First-principles data

Within RPBE//rev-vdW-DF2, the reaction RhCp(CO)2* + O* → RhCp(CO)* + CO2* on Rh(111) (remark: this method puts whole depositions too far uphill) is found to have an energy change of the surface reaction, each species adsorbed on its own of 0.35 eV. the reaction SiCH3* + H* → CH4* + Si* on Ir(111) was studied in RPBE//rev-vdW-DF2 (remark: not checked against measurements), where its energy change of the surface reaction, each species adsorbed on its own equals 0.80 eV. splitting of chemisorbed SiClN(CH3)2 into adsorbed SiN(CH3)2 and a chlorine adatom on Si-terminated NiSi2(111) was studied in optB88-vdW//rev-vdW-DF2 (remark: not checked against measurements), where its energy change of the surface reaction, each species adsorbed on its own equals -0.20 eV. splitting of chemisorbed SiHBr into adsorbed SiBr and a hydrogen adatom on Si-terminated NbSi2(10-12) was studied in rev-vdW-DF2 (remark: not checked against measurements), where its energy change of the surface reaction, each species adsorbed on its own equals -0.45 eV. splitting of chemisorbed CH3CH into adsorbed CH3C and a hydrogen adatom on Al-terminated RuAl(100) was studied in rev-vdW-DF2 (remark: not checked against measurements), where its energy change of the surface reaction, each species adsorbed on its own equals 0.76 eV. the reaction O2* → 2 O* on Sc/Si-terminated ScSi(010) (axes c < a < b) was studied in r2SCAN+rVV10//rev-vdW-DF2 (remark: not checked against measurements; the program warned about an electronic state), where its energy change of the surface reaction, each species adsorbed on its own equals -4.09 eV. the reaction Mo(C6H6)(CO)3* → Mo(C6H6)(CO)2* + CO* on Mo(110) precovered with 11.4 O per nm² (1.75 nm² cell) was studied in r2SCAN+rVV10//rev-vdW-DF2 (remark: this method puts whole depositions too far uphill; the layer rearranges into a higher form than its reference, and a lower one may exist; the layer has a lower arrangement that the search missed), where its energy change of the surface reaction, each species adsorbed on its own equals -1.19 eV. The ligand transfer Cl* + CH3COOH → CH3COO* + HCl, which hands CH3COO to a top Hf atom (originally bonded to 4 O and 3 Cl) on Cl-covered monoclinic HfO2(-111), 9.2 Cl atoms/nm² (1.31 nm² supercell) was studied in ωB97M-V//r2SCAN+rVV10 (remark: not checked against measurements; a far lower form of the product probably exists; includes the strain of a crowded layer), where its energy of the adsorbed products relative to the separated reactants, before desorption equals -0.30 eV. AlHF2(a) → AlF2(a) + H(a) on the Ru(0001) facet was studied in optB88-vdW//rev-vdW-DF2 (remark: this method puts whole depositions too far uphill), where its energy change of the surface reaction, each species adsorbed on its own equals 0.03 eV. The reaction OH* + BuPO3H2 → O2P(OH)Bu* + H2O (BuPO3H2 = butylphosphonic acid) on amorphous Al2O3 with 7.2 OH per 100 Å² of surface (surface cell area 1.11 nm²) was studied in ωB97M-V//r2SCAN+rVV10 (remark: not checked against measurements; one patch of a glass that a learned potential made; the path is probably at a poor site; the slab has a lower form), where its reaction energy from the separated reactants to the separated products, with the surface annealed equals -1.27 eV. Within r2SCAN+rVV10//rev-vdW-DF2, the reaction Al(C2H5)(dmap)* → Al(dmap)* + C2H5* on Al-terminated θ-CuAl2(001) (dmap: 1-dimethylamino-2-propoxide) (remark: this method puts whole depositions too far uphill) is found to have an energy change of the surface reaction, each species adsorbed on its own of 0.24 eV. Within HSE06-D3(BJ)//r2SCAN+rVV10, the reaction [CHO2]* + MoCl5 → Cl* + [CHO2]MoCl4 at a full inhibitor layer of HCOOH (bound by HCOOH + NH2* → CHO2* + NH3; 4.3 per nm²), less one molecule per cell, on amorphous Si3N4 with 4.3 NH2 and 4.3 NH per nm² (1.16 nm² cell) (remark: not checked against measurements; its edge-sharing tetrahedra may be unusually reactive; one patch of a glass that a learned potential made; the separated products may be too high; the slab has a lower form) is found to have a reaction energy between isolated reactants and isolated products of 0.21 eV. Within r2SCAN+rVV10//rev-vdW-DF2, the TaN(10-11) surface reaction CH3C(CH3)N* → CH3C(CH2)N* + H* (ε phase, N-terminated slab) (remark: not checked against measurements) is found to have an energy change of the surface reaction, each species adsorbed on its own of -1.35 eV. Within HSE06-D3(BJ)//r2SCAN+rVV10, the reaction CH3* + H* → CH4(g) (recombinative desorption) at an atom of a step's edge and the lower terrace's nearest (Si-CH3 and C-H) on 4H-SiC(000-1) with single-bilayer steps and hydrogen passivation everywhere but the reaction site (2.62 nm² supercell) (remark: not checked against measurements; a state with two lone dangling bonds may have a lower, spin-polarized form) is found to have an energy of reaction to the separated products of 3.44 eV, a reaction energy to the adsorbed products, before desorption of 3.19 eV and a desorption energy of the volatile product of 0.25 eV. Within rev-vdW-DF2//r2SCAN+rVV10, the reaction [C2H3O2]* + HfCpCl3 → Cl* + [C2H3O2]Hf(C5H5)Cl2 (HfCpCl3 = trichloro(cyclopentadienyl)hafnium) at a full inhibitor layer of acetic acid (bound by AcOH + OH* → C2H3O2* + H2O; 3.4 per nm²), less one molecule per cell, on amorphous SiO2 with 4.1 OH per 100 Å² of surface (surface cell area 1.45 nm²) (remark: not checked against measurements; one patch of a glass that a learned potential made; the slab has a lower form) is found to have a ΔE, separated reactants → adsorbed products of -0.56 eV and a reaction energy between isolated reactants and isolated products of 0.26 eV. The reaction Ta-O + H2 → Ta-H + H-O of one molecule with one Ta-O bond in amorphous-phase Ta2O5 (scission of a representative 2.05 Å bond, with 6 O around the attacked tantalum and 3 Ta around the leaving oxygen, whose other bonds lie 108° and 124° from it) was studied in rev-vdW-DF2 on r2SCAN+rVV10 geometries (remark: the same calculation in r2SCAN+rVV10 missed its lab check on reaction energies; a learned potential made the glass; the search is unsure in glasses with a metal; reducing the cations instead may be far more favourable; the attacked bond doesn't fully break), where its E(product) − E(empty glass) − E(free molecule) equals 1.34 eV. Within rev-vdW-DF2, the reaction SiI* + H* → HI* + Si* on Ni/Si-terminated NiSi(010) (axes b < a < c) (remark: not checked against measurements) is found to have an energy change of the surface reaction, each species adsorbed on its own of 1.43 eV. Within RPBE//rev-vdW-DF2, splitting of chemisorbed Al(CH3)Cl into adsorbed Al(CH3) and a chlorine adatom on Al-terminated Al3Ti(110) (remark: this method puts whole depositions too far uphill) is found to have an energy change of the surface reaction, each species adsorbed on its own of 0.19 eV. Within rev-vdW-DF2, *Al(N(CH3)2)2Cl → *Al(N(CH3)2)2 + *Cl on IrAl(110) (Al/Ir termination) (remark: this method puts whole depositions too far uphill) is found to have an energy change of the surface reaction, each species adsorbed on its own of 0.23 eV. Within rev-vdW-DF2, the surface reaction SiCl3_ads → SiCl2_ads + Cl_ads on tetragonal MoSi2(110) terminated by both Mo and Si atoms (remark: not checked against measurements) is found to have an energy change of the surface reaction, each species adsorbed on its own of -0.04 eV. Within optB88-vdW//rev-vdW-DF2, the reaction TiBr4* + Si* → TiBr3* + SiBr* on Si-terminated TiSi(210) (axes b < c < a) (remark: this method puts whole depositions too far uphill) is found to have an energy change of the surface reaction, each species adsorbed on its own of -0.05 eV. the reaction W(N(CH3)2)* → W* + N(CH3)2* on Si-terminated tetragonal WSi2(112) was studied in optB88-vdW//rev-vdW-DF2 (remark: this method puts whole depositions too far uphill), where its energy change of the surface reaction, each species adsorbed on its own equals 0.60 eV. Within RPBE//rev-vdW-DF2, the surface reaction Al(CH3)3(ads) + TaI5(ads) → Al(CH3)3I(ads) + TaI4(ads) on Al-terminated Al3Ta(110) (remark: this method puts whole depositions too far uphill) is found to have an energy change of the surface reaction, each species adsorbed on its own of -1.06 eV. the reaction Al(hfac)(CH3)* → Al(CH3)* + hfac* on Cu(111) (hfac: hexafluoroacetylacetonate) was studied in optB88-vdW//rev-vdW-DF2 (remark: this method puts whole depositions too far uphill), where its energy change of the surface reaction, each species adsorbed on its own equals 1.76 eV. the reaction chain-C6* → CCCCC* + C* on Si-terminated TaSi2(10-12) (chain-C6: a chain of bare carbon atoms) was studied in RPBE//rev-vdW-DF2 (remark: not checked against measurements; the surface itself rearranges), where its energy change of the surface reaction, each species adsorbed on its own equals 0.92 eV. The reaction SiPh(OMe)3 → C9H13O3Si* + H* (by C-H scission, with the H going to the surface's N; SiPh(OMe)3 = trimethoxy(phenyl)silane) on pristine TiN(100) (surface cell area 1.16 nm²) was studied in optB88-vdW//r2SCAN+rVV10 (remark: not checked against measurements), where its ΔE, separated reactants → adsorbed products equals -1.08 eV. the surface dissociation step CH2OH* + * → HCHO* + H* on Al/Rh-terminated RhAl(110) was studied in rev-vdW-DF2 (remark: not checked against measurements), where its energy change of the surface reaction, each species adsorbed on its own equals -0.38 eV. adsorbed H2O + adsorbed Cl → adsorbed HCl + adsorbed OH on Si-terminated Mo5Si3(110) was studied in rev-vdW-DF2 (remark: not checked against measurements), where its energy change of the surface reaction, each species adsorbed on its own equals 0.83 eV. the reaction Ti(CH3NCH2)(N(CH3)2)2(Cp)* → Ti(N(CH3)2)2(Cp)* + CH3NCH2* on Si-terminated C54-TiSi2(111) was studied in RPBE//rev-vdW-DF2 (remark: this method puts whole depositions too far uphill), where its energy change of the surface reaction, each species adsorbed on its own equals -0.27 eV. Within r2SCAN on r2SCAN+rVV10 geometries, the reaction Si-CH3 + H2 → Si-H + CH4 of one molecule with one Si-CH3 bond in porous organosilicate glass (SiCOH) with two methyl groups to three Si (modelled as Si27C18O45H54) (at one 1.84 Å bond picked for a low transition state, with the attacked Si bonded to 3 O and 1 C, and the leaving C to 3 H and 1 Si at angles of 109°, 111° and 112° to the bond) (remark: the same calculation in r2SCAN+rVV10 missed its lab check on reaction energies; the glass is a bond-switching model) is found to have a reaction energy ΔE (from the isolated molecule and bare glass, byproduct released as gas, negative if favorable) of -0.16 eV. Within optB88-vdW//rev-vdW-DF2, the reaction of adsorbed TiCl4 with adsorbed AlCl3 to give adsorbed AlCl4 and adsorbed TiCl3 on Al-terminated γ-TiAl(110) (remark: this method puts whole depositions too far uphill) is found to have an energy change of the surface reaction, each species adsorbed on its own of 0.75 eV. the reaction IrCl3* + Si* → IrCl2* + SiCl* on Si-terminated IrSi(011) (axes b < a < c) was studied in RPBE//rev-vdW-DF2 (remark: this method puts whole depositions too far uphill; a bond is so stretched that an adsorbate may be little more than its pieces), where its energy change of the surface reaction, each species adsorbed on its own equals -0.90 eV.